[r2SCAN with HSE06 band edges] wurtz-stannite Li2CdSiS4, Ni dopant on a Li site (remark: further charges may be stable): (2+/+) thermodynamic transition level above the valence band edge = 0.04 eV, (2+/+) thermodynamic transition level below the conduction band edge = 3.83 eV, (+/0) thermodynamic transition level above the valence band edge = 1.88 eV, (+/0) thermodynamic transition level below the conduction band edge = 1.98 eV, (0/-) thermodynamic transition level above the valence band edge = 3.45 eV, (0/-) thermodynamic transition level below the conduction band edge = 0.42 eV
[r2SCAN+rVV10 with HSE06 band edges] Rb2Hg3S4 (space group Ibam, #72), S antisite on the Hg site, 8g site at (0, 0.34, 0.25), under growth conditions most favorable to the defect (remark: further charges may be stable; From another starting structure this defect rearranged the whole cell, so a lower form exists, its energies are upper limits, and its levels may be wrong): E_f(q = +2, E_F = E_VBM) = -0.85 eV, E_f(q = +1, E_F = E_VBM) = -0.17 eV, E_f(q = 0, E_F = E_VBM) = 0.89 eV
[r2SCAN with HSE06 band edges] Be2Si2AsP3 (space group C2, #5), O dopant on a P site, 2b (0 0.23 0.5), allowed μ_i giving the lowest defect E_form: E_f(q = +1, E_F = E_VBM) = 2.20 eV, E_f(q = 0, E_F = E_VBM) = 3.31 eV, E_f(q = -1, E_F = E_VBM) = 4.68 eV
[r2SCAN with HSE06 band edges] BaSbO(BO3) (space group Pnma), N on O's site, site 8d at 0.21 0.51 0.39, in the growth that favours it most: formation energy ΔE_f with the Fermi level at the center of the bandgap = 2.33 eV